Computed values

The reaction RuCpEt(CO)2 → Ru(C5H5)Et(CO)* + CO* (RuCpEt(CO)2 = dicarbonyl(cyclopentadienyl)(ethyl)ruthenium) at a full inhibitor layer of aniline (bound by aniline → C6H6N* + ½ H2; 1.9 per nm²), less one molecule per cell, on clean Ru(0001) (1.57 nm² cell) was studied in rev-vdW-DF2//r²SCAN+rVV10 (remark: not checked against measurements), where its transition-state energy referenced to the reactants at infinite separation equals -2.54 eV, its activation barrier from the adsorbed state equals 0.17 eV, its change in transition-state energy on inhibition, inhibited minus uninhibited, most favourable site on each surface equals 0.11 eV and its energy of the adsorbed products relative to the separated reactants equals -3.06 eV.
N on O's site in amorphous In-Ga-Zn oxide (In:Ga:Zn = 5:1:3) (at an O site originally bonded to Zn at 2.10 Å, In at 2.10 Å, In at 2.12 Å, In at 2.33 Å, Fermi level at the conduction band minimum, against ½N2 and ½O2) was studied in hybrid DFT (HSE06) (remark: a learned potential made the glass; not checked against measurements, and a related check on crystals missed; one site in one model), where its E^f (q = +1) equals 5.99 eV and its E^f (q = -1) equals 4.07 eV.
Within rev-vdW-DF2, the surface reaction Ta(CH$_{3}$)$_{3}$Cl$_{2}$(ads) + Al(CH$_{3}$)$_{3}$(ads) → Al(CH$_{3}$)$_{3}$Cl(ads) + Ta(CH$_{3}$)$_{3}$Cl(ads) on Al-terminated Al$_{3}$Ta(110) (remark: DFT didn't follow the whole path) is found to have a tantalum-chlorine distance in the activated complex (bond being broken) of 2.36 Å, a length of the forming Cl-Al bond in the transition state of 5.22 Å, a magnitude of the imaginary frequency at the transition state in the rigid-slab approximation of 81 cm^-1, a net Bader charge on the adsorbate in the activated complex of -1.51 e and a ZPE(TS) − ZPE(reactant state) of -0.02 eV.
Al(acac)I2 on the Al/Ni-terminated NiAl(110) surface (acac: acetylacetonate) was studied in optB88-vdW//rev-vdW-DF2 (remark: the same calculation in rev-vdW-DF2 missed its lab check), where its adsorption energy E$_{ads}$ (negative = bound) equals -1.09 eV and its ΔE$_{form}$, energy zero set by solid Al and CH$_{4}$, H$_{2}$O, HI and H$_{2}$ gases equals -0.08 eV.
Within PBEsol on r²SCAN geometries, an Ge atom dissolved interstitially in amorphous Ta$_{2}$N (relaxed from the largest voids, mean over sites) (remark: the same calculation in r2SCAN missed its lab check; a learned potential made the glass; the glass settled further at some sites; other atoms move most in some hops; single hops understate the barrier to diffusion) is found to have a lowest barrier for a single hop of 2.36 eV and a solution energy at the easiest hop's saddle against bulk Ge of 1.70 eV.
The band of the antisymmetric Hf-Cl stretch of Cl bonded to Hf (2 modes per cell) at the reacting site after the step Ge-H* + HfCl4 → Ge-HfCl3* + HCl on H-passivated Ge(111) surface with one H bonded to each top-layer Ge (1.2 nm² cell) was studied in r²SCAN+rVV10 (remark: not checked against measurements; this method's intensities are noisy on Si and Ge, and weak ones by twofold or more; the product may have lower forms), where its infrared band strength per cell for out-of-plane polarisation equals 0.0 km/mol.
gaseous SiFCl2I (name: dichlorofluoroiodosilane) was studied in B2GP-PLYP-D3(BJ)//ωB97X-D3(BJ), where its first vertical ionization energy equals 10.28 eV and its AIE equals 9.87 eV.
Te_P in single-layer phosphorene without substrate was studied in hybrid DFT (HSE06) (remark: such values missed their lab check), where its trap level E$_{t}$ − E$_{v}$ (1+/0) equals 0.49 eV, its trap depth E$_{c}$ − E$_{t}$ (1+/0) equals 1.10 eV and its (+1/0) charge transition level relative to the vacuum level equals -4.97 eV.
Within transition-state theory on ωB97M-V//r²SCAN+rVV10, the reaction O-H* + Mo(NMe2)4 → O-Mo(NMe2)3* + HNMe2 (Mo(NMe2)4 = tetrakis(dimethylamido)molybdenum) at a full inhibitor layer of (dimethylamino)trimethylsilane (bound by SiMe3(NMe2) + H* → SiC3H9* + C2H7N; 2.8 per nm²) on a-SiO$_{2}$ with an OH site density of 4.1 sites/nm² (1.45 nm² cell, gas at 10 Pa) (remark: not checked against measurements; from a constrained structure, not a true saddle; one patch of a glass that a learned potential made; the slab has a lower form; with estimated vibrations) is found to have an E$_{a}$(from adsorbed state, 250 °C) in the Arrhenius rate law of 2.31 eV, a log10[k(250 °C)/s⁻¹] for the adsorbed precursor state reacting of -12.4, a common logarithm of the rate coefficient for the reverse process (per second) at 250 °C of 4.6 and a log10 of the fraction of impinging molecules that react at 250 °C of -26.1.
a pseudomorphic Nb overlayer on Pd(110) was studied in r²SCAN+rVV10, where its biaxial strain ε vs. fcc (110) at equal volume per atom (tensile > 0) equals -6.3 %.
Within r²SCAN+rVV10, antipolar Pbca-ZrO$_{2}$ with 3.12% of the host cations replaced by barium and 1.56% of the oxygen sites left vacant to compensate (clamped to the polar phase's (001) plane at +2% biaxial strain, in its own lowest orientation, one quasi-random Zr31BaO63 cell) is found to have a Ba effective coordination number of 7.3, a mean bond distance of Ba to its bonded neighbours of 2.649 Å, a Zr effective coordination number of 6.6, a mean bond distance of Zr to its bonded neighbours of 2.155 Å, an O effective coordination number of 3.3 and a mean bond distance of O to its bonded neighbours of 2.154 Å.
Within r²SCAN ΔSCF on HSE06 geometries, an O atom (bonded to 3 Hf at 2.02 to 2.11 Å; 2.3 Å from the defect's centre; 1.2 Å into the amorphous HfO2 from the interface) at interstitial H (charge -1; 3.0 Å into the amorphous HfO2 from the interface) in a stack of amorphous HfO$_{2}$ on an amorphous SiO$_{2}$ substrate (remark: atoms' shifts narrowly missed their lab check; one small model of the interface) is found to have an O 1s core-electron binding energy shift (ΔCEBE), zeroed at the interior average of the amorphous HfO$_{2}$ film without the defect of 0.00 eV.
Within r²SCAN-D4//ωB97X-D3(BJ), the gas-phase dissociative electron attachment e⁻ + CoCl2(PMe3) → CoCl(PMe3) + Cl⁻ (remark: not checked against measurements) is found to have a minimum energy thermochemically required for the reaction at 0 K of 0.02 eV.
the electron-induced cleavage of a free RuH$_{2}$(CO)$_{2}$ molecule into neutral RuH$_{2}$(CO), the CO⁺ fragment ion and 2 outgoing electrons was studied in B2GP-PLYP-D3(BJ)//ωB97X-D3(BJ) (remark: not checked against measurements), where its minimum energy thermochemically required for the reaction at 0 K equals 15.79 eV.
the first intermediate in the aqueous cleavage of the Si-N bond of Si(NH2)3-N(CH3)SiH3 (a cluster model of SiCN) by HF2⁻ (3 further explicit waters, etchant at 1 mol/L, associative path; at this point: adduct) was studied in ωB97M-V/SMD//B3LYP-D4, where its Wiberg bond index (WBI) for the Si-N bond to the departing group equals 0.72, its central Si atomic charge (IAO) equals 1.75 e, its IAO charge on the leaving N equals -1.01 e and its Si-F Wiberg bond order (new bond) equals 0.45.
Within LAK on r²SCAN geometries, an O atom (bonded to 1 In, 1 Ga and 2 Zn; 3.80 Å from the defect) at interstitial H (charge -1; as a hydroxyl; nearest metals Ga at 2.6 Å, Zn at 2.6 Å, Ga at 2.7 Å, Zn at 2.7 Å and In at 3.0 Å) in amorphous InGaZnO4 (cooled at 270 K/ps) (remark: such values missed their lab check; a learned potential made the glass; it may ionize in a larger cell; metals trap two of the electrons, and in HSE06 such forms are almost never as stable as charge +1; includes a lasting rearrangement of the glass) is found to have a C_Q(¹⁷O) of 3.43 MHz.
one Sn atom on free-standing monolayer 1H-MoSe2 with one Mo vacancy (at the transition state for passing through) was studied in r²SCAN+rVV10, where its distance of the atom from the monolayer mid-plane equals 1.76 Å, its Q$_{B}$(Sn) equals 1.06 e, its Hirshfeld spin moment of Sn equals 0.10 μB, its net magnetic moment (spin) equals 2 μB, its d$_{min}$(Sn–Se) equals 2.48 Å and its E$_{def}$ of the sheet equals 1.41 eV.
A C-on-Si antisite adjacent to H at an interstitial site in 4H-CSi (4H polytype, charge +1, Cs symmetry, atom: the defect's C, with 3 C and 1 H as neighbours) was studied in DFT (r2SCAN), where its largest eigenvalue of the on-site force-constant matrix (all other atoms held fixed) equals 29.1 eV/Å², its on-site force constant along the intermediate principal axis (all other atoms fixed) equals 28.7 eV/Å² and its on-site force constant along the softest direction (all other atoms fixed) equals 19.1 eV/Å².
An O atom (bonded to 2 In and 2 Zn at 1.89 to 2.28 Å) in amorphous InZnO_x (In/Zn = 5/1) (defect-free, quenched sample 1) was studied in DFT (r2SCAN) (remark: such values missed their lab check; a learned potential made the glass), where its C_Q(¹⁷O) equals -2.33 MHz and its electric field gradient asymmetry parameter equals 0.17.
Within ωB97M-V/SMD//B3LYP-D4 with 12 explicit outer waters, aqueous H2CO3 (singlet, protonated at O ×2; ligand, in any protonation state: carbonate) is found to have a ⟨Σq_IAO⟩ of the outer waters of 0.16 e.
Within r²SCAN ΔSCF on r²SCAN+rVV10 geometries, a surface Al atom (bonded to 3 N, and to C of the adsorbate; 0.1 Å above the adsorbate-free surface's top heavy atom) beside reacted AlMe3 (split into C2H6Al (on Al and N) and CH3 (on Al)) on clean (10$\bar{1}$0) surface of AlN (coverage 1.08 per nm²) (remark: its lab check passed, but had no case like this; other products may be lower) is found to have an Al 2p3/2 binding energy shift relative to the substrate peak of -0.08 eV, an Al 2p3/2 BE shift from the substrate line (initial-state part only) of -0.21 eV and an Al 2p3/2 XPS shift due to final-state effects, measured from the substrate's own peak of 0.13 eV.
Within transition-state theory on r²SCAN+rVV10, one NH3 molecule in SiN:H (amorphous, H content 20 at.%, model Si$_{44}$N$_{62}$H$_{26}$) (at one cell's bottleneck, in a ring of 8 Si and 8 N atoms, centred 1.26 Å from the nearest atom of the undisturbed glass, closest contact H to N 1.48 Å) (remark: not checked against measurements; the glass is a bond-switching model; may hold only below about 10^0 Pa; for the intact gas, which may also react with the glass; uncertain by an order of magnitude or more; a real film may be far more permeable) is found to have a base-10 logarithm of the gas permeability of that cell in mol/(m·s·Pa) at 25 °C in the dilute limit of -47.4.
Within ωB97M-V/SMD//B3LYP-D4 with no outer waters, [Ti(H$_{2}$O)$_{7}$]⁴⁺(aq) (capped trigonal prismatic, singlet) is found to have a smallest WBI between Ti and a coordinated water molecule of 0.46 and a maximum titanium–water bond order (Wiberg) of 0.56.
Within r²SCAN+rVV10, the reaction C4H11O3Si* + H* → C4H10 + H2O3Si* at a full inhibitor layer of butyltrihydroxysilane (bound by Si(nBu)(OH)3 + NH2* → SiC4H11O3* + NH3; 3.4 per nm²) on amorphous Si$_{3}$N$_{4}$ with 4.3 NH$_{2}$ and 4.3 NH per 100 Å² of surface (1.16 nm² cell) (remark: this method missed its lab check on layers' densities and losses; its edge-sharing tetrahedra may be unusually reactive; one patch of a glass that a learned potential made; the slab has a lower form) is found to have an activation energy E$_{a}$ of 3.05 eV, an energy change of reaction, with the products still adsorbed of -0.22 eV, a ΔE$_{rxn}$ (separated products) of 0.07 eV and a by-product desorption energy of 0.29 eV.
Within scalar-relativistic CCSD(T), an isolated pair of neutral He and Y atoms (lowest electronic state found, relative to the separate atoms) (remark: not checked against measurements) is found to have an interatomic potential energy U(r) at r = 0.07 Å of 9328.1 eV, an interatomic potential energy U(r) at r = 0.1 Å of 5462.6 eV, an interatomic potential energy U(r) at r = 0.125 Å of 3793.3 eV, an interatomic potential energy U(r) at r = 0.15 Å of 2751.2 eV, an interatomic potential energy U(r) at r = 0.2 Å of 1591.6 eV and an interatomic potential energy U(r) at r = 0.25 Å of 1020.5 eV.
the aqueous half-reaction [WO(OH)4(H2O)]⁻ + H⁺ + e⁻ ⇌ [W(OH)5(H2O)]⁻ was studied in r²SCAN-D4/SMD//B3LYP-D4 with 12 explicit outer waters (remark: the method's mean absolute error on like measurements is 0.30 V), where its standard reduction potential on the SHE scale equals -1.18 V.
Within r²SCAN + Landauer transport, the fcc Rh Σ9 (221)[1$\bar{1}$0] symmetrical tilt grain boundary containing N (interstitial, 2.31 solute atoms per nm²) (remark: this method missed its lab check on pure metals' clean boundaries; may not be converged) is found to have a solute-induced increase in specific grain boundary resistance of 0.066 fΩ m², a resistance-area product of 0.470 fΩ m², a mean reflection coefficient for electrons of 51.4 % and a Landauer–Büttiker conductance per unit area of 1.095 ×10¹⁵ S/m².
Within DFT-PBEsol, Pt_2 on hydroxylated α-Al$_{2}$O$_{3}$(0001) (15.3 bridging OH nm⁻²) (lowest form found, unreacted with the surface) (remark: the same calculation in r2SCAN+rVV10 missed its lab check) is found to have a −E$_{form}$ per atom of the adsorbed cluster, relative to isolated adatoms (positive = stable) of 0.85 eV, a binding energy of one atom to the rest of the adsorbed cluster, relative to an isolated adatom (positive if bound) of 1.70 eV and a formation energy per atom with respect to bulk metal of 3.36 eV.
dissociative electron capture by GeCl(OH)$_{3}$ in the gas phase giving GeCl(OH)$_{2}$ + OH⁻ was studied in B2GP-PLYP-D3(BJ)//ωB97X-D3(BJ) (remark: not checked against measurements), where its minimum energy thermochemically required for the reaction at 0 K equals 2.61 eV.
the aqueous cleavage of the Si-H bond of Si(AsH2)(SiH3)(OH)-H (a cluster model of silicon with arsenic) by water (3 further explicit waters, in pure water, associative path) was studied in LC-ωPBE-D3(BJ)/SMD//B3LYP-D4 (remark: this method missed its lab check), where its relative Gibbs energy of the pre-reactive complex (25 °C, separated reactants as zero) equals 13.9 kJ mol⁻¹, its free energy of activation from the separated reactants to the first transition state at 25 °C (Si–O bond formation with 2 hydrogen transfers) equals 96.7 kJ mol⁻¹, its Gibbs energy of the addition intermediate at 25 °C measured from the isolated reactants equals 95.1 kJ mol⁻¹, its ΔG(TS2, Si–H cleavage + H transfer) vs. separated reactants at 25 °C equals 99.0 kJ mol⁻¹ and its Gibbs energy ΔG of the post-reactive complex relative to the reactants at infinite separation (25 °C) equals -66.0 kJ mol⁻¹.
Within r²SCAN-D4//ωB97X-D3(BJ), gaseous ZrCpH3 (name: (cyclopentadienyl)trihydridozirconium) (remark: not checked against measurements) is found to have a first vertical ionization energy of 9.25 eV, an adiabatic ionization energy (AIE) including structural rearrangement of the cation of 7.10 eV, a vertical first electron affinity of 0.33 eV, an EA (adiabatic) of 0.70 eV and an anion VDE of 0.97 eV.
Within DFT (r2SCAN), o-HfO$_{2}$ (Pca21) with 12.5 cation % Y filled layer by layer into adjacent cation planes stacked along [001] and compensating vacancies at 3.12% of the O positions (stress-free, Hf28Y4O62 cell) (remark: a more distorted form of the stress-free polar phase is lower) is found to have a ⟨ε^S⟩, static relative permittivity of 21.9, a long-axis (a) static dielectric constant, strain-clamped of 19.2, an ε$_{22}$(0), electronic plus ionic, at fixed strain of 22.7 and an ε$_{c}$ at fixed strain (static, polar axis) of 23.6.